Calculated properties

| crystal | symmetry | method | lowest optical phonon frequency at Γ (imaginary shown as negative) [cm⁻¹] |
|---|---|---|---|
| ZrTaSiGe | Pmmm | MACE-MPA-0 (machine-learned potential) | -65.79 |